Simulation summary

r²SCAN gives an O atom (bonded to 2 In and 1 Ga; 3.35 Å from the defect) at an O vacancy (charge 0; the missing O was bonded to 1 In and 2 Ga; nearest metals In at 1.5 Å, Ga at 1.8 Å, Ga at 2.5 Å, Ga at 3.0 Å and Ga at 3.6 Å) in amorphous In-Ga-O with In:Ga = 1:1 (remark: such values missed their lab check; a learned potential made the glass) a NQCC C_Q for ¹⁷O of 4.19 MHz and a quadrupolar asymmetry of 0.55. HSE06 on r2SCAN geometries predicts that an O atom (bonded to 3 In; 3.26 Å from the defect) at interstitial H (charge -1; as a hydroxyl; nearest metals In at 2.5 Å, In at 2.6 Å, In at 2.8 Å, In at 2.9 Å and In at 3.3 Å) in a-In2O3 (remark: such values missed their lab check; a learned potential made the glass; it may ionize in a larger cell; metals trap two of the electrons, and in HSE06 such forms are almost never as stable as charge +1) has a NQCC C_Q for ¹⁷O of 5.20 MHz. LAK on r2SCAN geometries predicts that an O atom (bonded to 2 In and 2 Ga; 3.97 Å from the defect) at an O vacancy holding one H (charge -1; as H on metal; the missing O was bonded to 2 In and 2 Zn; nearest metals In at 1.7 Å, Zn at 1.9 Å, In at 2.1 Å, Zn at 2.4 Å and Ga at 3.4 Å) in amorphous InGaZnO4 (cooled at 3 K/ps) (remark: such values missed their lab check; a learned potential made the glass; it may ionize in a larger cell; metals trap two of the electrons, and in HSE06 such forms are almost never as stable as charge +1) has a NQCC C_Q for ¹⁷O of -2.42 MHz. r²SCAN gives an O atom (bonded to 2 In and 2 Zn; 2.53 Å from the defect) at an O vacancy (charge +2; the missing O was bonded to 1 In, 1 Ga and 2 Zn; nearest metals Ga at 2.2 Å, Zn at 2.2 Å, Zn at 2.3 Å, In at 2.5 Å and Zn at 2.9 Å) in amorphous indium gallium zinc oxide with an atomic ratio of In:Ga:Zn = 1:3:6 (remark: such values missed their lab check; a learned potential made the glass) a NQCC C_Q for ¹⁷O of 5.40 MHz and a quadrupolar asymmetry of 0.69. r²SCAN gives an O atom (bonded to 2 In and 2 Ga; 3.00 Å from the defect) at interstitial H (charge -1; as H on metal; nearest metals In at 1.8 Å, Ga at 2.5 Å, Ga at 2.8 Å, Ga at 2.9 Å and Ga at 3.0 Å) in amorphous In-Ga-O with In:Ga = 2:1 (remark: such values missed their lab check; a learned potential made the glass; usually not the lowest form at this charge; includes a lasting rearrangement of the glass) a NQCC C_Q for ¹⁷O of -2.46 MHz and a quadrupolar asymmetry of 0.77. HSE06 on r2SCAN geometries gives an O atom (bonded to 2 In and 1 Zn; 2.57 Å from the defect) at an O vacancy holding one H (charge +1; as H on metal; the missing O was bonded to 3 In; nearest metals In at 2.1 Å, In at 2.2 Å, In at 2.2 Å, In at 3.0 Å and In at 3.5 Å) in amorphous In-Ga-Zn oxide (In:Ga:Zn = 4:1:1) (remark: such values missed their lab check; a learned potential made the glass) a NQCC C_Q for ¹⁷O of 6.69 MHz. HSE06 on r2SCAN geometries predicts that an O atom (bonded to 2 In and 1 Ga; 3.78 Å from the defect) at interstitial H (charge +1; as a hydroxyl; nearest metals Ga at 2.4 Å, In at 2.6 Å, Ga at 3.1 Å, Ga at 3.2 Å and In at 3.2 Å) in amorphous In-Ga-O with In:Ga = 1:2 (remark: such values missed their lab check; a learned potential made the glass; includes a lasting rearrangement of the glass) has a NQCC C_Q for ¹⁷O of 4.53 MHz. HSE06 on r2SCAN geometries gives an O atom (bonded to 3 Ga at 1.82 to 2.04 Å) in amorphous Ga-Zn-O with Ga:Zn = 5:1 (defect-free, melt-quenched sample 7) (remark: such values missed their lab check; a learned potential made the glass) a NQCC C_Q for ¹⁷O of 5.17 MHz. HSE06 on r2SCAN geometries gives an O atom (bonded to 3 In and 1 Zn; 3.03 Å from the defect) at an O vacancy (charge +2; the missing O was bonded to 3 In and 1 Zn; nearest metals Zn at 1.8 Å, In at 2.5 Å, In at 2.7 Å, In at 2.7 Å and Zn at 3.0 Å) in amorphous In-Zn-O with In:Zn = 1:1 (remark: such values missed their lab check; a learned potential made the glass; includes a lasting rearrangement of the glass; the sign means little, as η is near 1) a NQCC C_Q for ¹⁷O of -1.43 MHz. r²SCAN predicts that an O atom (bonded to 2 Ga and 2 Zn at 1.87 to 2.17 Å) in amorphous Ga-Zn-O with Ga:Zn = 2:1 (defect-free, melt-quenched sample 5) (remark: such values missed their lab check; a learned potential made the glass) has a NQCC C_Q for ¹⁷O of -4.45 MHz and a quadrupolar asymmetry of 0.17. LAK on r2SCAN geometries predicts that an O atom (bonded to 2 In and 2 Zn; 3.63 Å from the defect) at an O vacancy holding two H (charge +2; as one H on metal and a hydroxyl; the missing O was bonded to 4 In; nearest metals In at 1.9 Å, In at 2.4 Å, In at 2.5 Å, In at 2.9 Å and Zn at 3.5 Å) in amorphous In-Zn-O with In:Zn = 2:1 (remark: such values missed their lab check; a learned potential made the glass) has a NQCC C_Q for ¹⁷O of -1.34 MHz. r²SCAN predicts that an O atom (bonded to 2 Ga and 1 Zn at 1.81 to 1.93 Å) in amorphous Ga-Zn-O with Ga:Zn = 1:1 (defect-free, melt-quenched sample 3) (remark: such values missed their lab check; a learned potential made the glass) has a NQCC C_Q for ¹⁷O of 5.26 MHz and a quadrupolar asymmetry of 0.57. HSE06 on r2SCAN geometries gives an O atom (bonded to 2 In and 2 Zn; 3.25 Å from the defect) at an O vacancy (charge +2; the missing O was bonded to 1 In and 3 Zn; nearest metals Zn at 2.2 Å, Zn at 2.4 Å, Zn at 2.4 Å, In at 2.6 Å and Zn at 3.1 Å) in amorphous In-Zn-O with In:Zn = 1:3 (remark: such values missed their lab check; a learned potential made the glass) a NQCC C_Q for ¹⁷O of -2.85 MHz. r²SCAN gives an O atom (bonded to 2 Ga and 1 Zn at 1.79 to 1.95 Å) in amorphous In-Ga-Zn oxide (In:Ga:Zn = 2:3:1) (defect-free, quenched sample 8) (remark: such values missed their lab check; a learned potential made the glass) a NQCC C_Q for ¹⁷O of 4.92 MHz and a quadrupolar asymmetry of 0.62. HSE06 on r2SCAN geometries predicts that an O atom (bonded to 2 In and 1 Ga at 1.84 to 2.23 Å) in amorphous In-Ga-O with In:Ga = 1:5 (defect-free, melt-quenched sample 6) (remark: such values missed their lab check; a learned potential made the glass) has a NQCC C_Q for ¹⁷O of 6.34 MHz. HSE06 on r2SCAN geometries gives an O atom (bonded to 3 Ga; 2.45 Å from the defect) (the lower in coupling of 2 such) at an O vacancy holding two H (charge 0; as two H on metals; the missing O was bonded to 3 Ga; nearest metals Ga at 1.9 Å, Ga at 2.2 Å, Ga at 2.6 Å, Ga at 2.7 Å and Ga at 2.9 Å) in a-Ga2O3 (remark: such values missed their lab check; a learned potential made the glass) a NQCC C_Q for ¹⁷O of 5.24 MHz. r²SCAN gives an O atom (bonded to 4 In at 2.12 to 2.27 Å) (the higher in coupling of 2 such) in amorphous indium gallium zinc oxide with an atomic ratio of In:Ga:Zn = 10:1:1 (defect-free, melt-quenched sample 7) (remark: such values missed their lab check; a learned potential made the glass) a NQCC C_Q for ¹⁷O of -2.08 MHz and a quadrupolar asymmetry of 0.71. r²SCAN predicts that an O atom (bonded to 1 Ga and 3 Zn; 2.87 Å from the defect) at interstitial H (charge -1; as H on metal; nearest metals Zn at 1.7 Å, Zn at 1.8 Å, Zn at 2.8 Å, Zn at 3.3 Å and Zn at 3.4 Å) in amorphous Ga-Zn-O with Ga:Zn = 1:5 (remark: such values missed their lab check; a learned potential made the glass; usually not the lowest form at this charge) has a NQCC C_Q for ¹⁷O of 4.00 MHz and a quadrupolar asymmetry of 0.41. HSE06 on r2SCAN geometries predicts that an O atom (bonded to 2 In and 1 Ga at 1.83 to 2.16 Å) in amorphous In-Ga-Zn oxide (In:Ga:Zn = 1:1:2) (defect-free, quenched sample 8) (remark: such values missed their lab check; a learned potential made the glass) has a NQCC C_Q for ¹⁷O of 4.98 MHz. HSE06 on r2SCAN geometries gives an O atom (bonded to 2 Ga and 1 Zn at 1.83 to 1.93 Å) in amorphous In-Ga-Zn oxide (In:Ga:Zn = 1:4:1) (defect-free, quenched sample 6) (remark: such values missed their lab check; a learned potential made the glass) a NQCC C_Q for ¹⁷O of 6.07 MHz. r²SCAN predicts that an O atom (bonded to 3 In and 1 Zn; 3.43 Å from the defect) at two interstitial H from a split H2 (charge 0; as one H on metal and a hydroxyl; the metals nearest to either H are Zn at 1.7 Å, Zn at 2.0 Å, In at 2.5 Å, In at 2.6 Å and In at 2.6 Å) in amorphous indium gallium zinc oxide with an atomic ratio of In:Ga:Zn = 5:1:3 (remark: such values missed their lab check; a learned potential made the glass) has a NQCC C_Q for ¹⁷O of 1.82 MHz and a quadrupolar asymmetry of 0.63. HSE06 on r2SCAN geometries gives an O atom (neighbours Zn at 1.89 Å (which has 4 O), Zn at 1.96 Å (5 O), Zn at 2.09 Å (5 O), In at 2.12 Å (4 O); 2.89 Å from the defect) at interstitial H (charge -1; as H on metal; nearest metals In at 1.8 Å, Zn at 2.4 Å, Zn at 2.5 Å, In at 2.8 Å and Zn at 3.0 Å) in amorphous indium gallium zinc oxide with an atomic ratio of In:Ga:Zn = 2:1:3 (remark: such values missed their lab check; a learned potential made the glass; usually not the lowest form at this charge) a NQCC C_Q for ¹⁷O of 1.51 MHz and a quadrupolar asymmetry of 0.70. HSE06 on r2SCAN geometries gives an O atom (bonded to 2 Ga and 1 Zn at 1.84 to 2.02 Å) in amorphous Ga-Zn-O with Ga:Zn = 1:2 (defect-free, melt-quenched sample 6) (remark: such values missed their lab check; a learned potential made the glass) a NQCC C_Q for ¹⁷O of 4.51 MHz. r²SCAN predicts that an O atom (neighbours Ga at 1.84 Å (which has 5 O), Ga at 1.87 Å (5 O), Zn at 1.94 Å (5 O); 2.4 Å from the defect) at interstitial H (charge -1; as H on metal; nearest metals In at 1.8 Å, Ga at 2.5 Å, Zn at 2.7 Å, In at 3.0 Å and Ga at 3.1 Å) in amorphous indium gallium zinc oxide with an atomic ratio of In:Ga:Zn = 3:2:1 (remark: such values missed their lab check; a learned potential made the glass; usually not the lowest form at this charge) has a NQCC C_Q for ¹⁷O of 5.27 MHz and a quadrupolar asymmetry of 0.43.